{"compound": "FeO4Rb3", "space_group": "Fmm2", "method": "r2SCAN+U", "formation energy [eV/atom]": -1.46}
{"compound": "BaGeMg", "space_group": "P4/nmm", "method": "PBE", "formation energy [eV/atom]": -0.55}